Computed values

Ta3W4 (space group R3) / PET-MAD-S 1.6 (machine-learned potential) / G_VRH: 83.04 GPa / Young's modulus (Voigt–Reuss–Hill average): 217.9 GPa / elastic stiffness c11: 307.4 GPa / elastic stiffness c12: 134.8 GPa / elastic stiffness c13: 137.4 GPa / elastic stiffness c33: 302.3 GPa
CuAlGeSe4 (space group I-4), +1% biaxial strain in the (100) plane / vdW-DF-C09 (remark: doubtful) / average electron effective mass: 0.16 m_e
ordered CdS0.5Se0.5 (space group P3m1), biaxially strained by -0.5% in the (0001) plane / PBEsol / unit-cell edge length a: 4.194 Å / c-axis lattice parameter: 20.76 Å / density: 5.292 g/cm3 / average nearest-neighbour interatomic distance: 2.563 Å / shortest Cd–neighbor distance in the first coordination shell: 2.522 Å / distance from cadmium to the furthest atom in its first coordination sphere: 2.636 Å
Bi2Sb2Se3Te3 (space group Cm) / PET-MAD-S 1.6+D3(BJ) (machine-learned potential) (remark: without LO-TO splitting) / highest optical phonon frequency at Γ: 190 cm⁻¹
Pb2TiTaO6 (space group P4/mmm), +0.5% uniaxial strain parallel to [100] / PBE (remark: doubtful) / total magnetic moment per atom: 0.07 μ_B/atom
Cu15Al4 (space group P4/mmm), biaxially strained by +3% in the (001) plane / LDA (remark: doubtful) / elastic strain energy: 8.758 meV atom⁻¹
CuAu-ordered In0.5Ga0.5Sb, (001) in-plane biaxial strain of +1%, no out-of-plane cell relaxation / PBE+D3(BJ) / calculated E_gap: 0.00 eV [experiment: unstrained In0.5Ga0.5Sb (alloy, F-43m): band gap = 0.34 eV]
YLiOTe (space group P3m1) / PBE / average electron effective mass: 0.90 m_e